Simulation summary

ZrSi2S6 (P21/c, #14) by r²SCAN+rVV10 -> calculated band gap Eg 1.10 eV
Mn3Y2Se3Br6 (R3c, #161) by HSE06 hybrid DFT -> calculated band gap Eg 2.21 eV
InNiLa2O6 (Pc, #7) by r²SCAN+U -> calculated band gap Eg 0.00 eV
TaBiCl8 (C2/c, #15) by HSE06 hybrid DFT -> calculated band gap Eg 3.39 eV
ZrNiN2 (P3m1, #156) by r2SCAN meta-GGA -> calculated band gap Eg 0.00 eV
Bi2Se3 (P63/m, #176) by HSE06 hybrid DFT -> calculated band gap Eg 1.51 eV [expt.: Bi2Se3 (tetradymite, R-3m): band gap 0.27 eV (298 K)]
TiGaPN4 (I-4, #82) by HSE06 hybrid DFT -> calculated band gap Eg 3.39 eV
SnY3 (P63/mmc, #194) by r2SCAN meta-GGA -> calculated band gap Eg 0.00 eV
PtNiGeO5 (Cc, #9) by r²SCAN+U -> calculated band gap Eg 1.44 eV
ZrHPO4F2 (Pma2, #28) by r²SCAN+rVV10 -> calculated band gap Eg 4.83 eV
AuFeF5 (C2/c, #15) by HSE06 hybrid DFT -> calculated band gap Eg 2.74 eV
WNbGaS5 (P1, #1) by r²SCAN+rVV10 -> calculated band gap Eg 0.54 eV
Cu3CaO4 (P2/m, #10) by r²SCAN+U -> calculated band gap Eg 1.41 eV
Mo5P3 (Pnma) by r²SCAN+rVV10 -> calculated band gap Eg 0.00 eV
Fe11O16 (P2/m) by r²SCAN+U -> calculated band gap Eg 1.01 eV
Bi2Se2S (Pnma, #62) by r²SCAN+rVV10 -> calculated band gap Eg 1.27 eV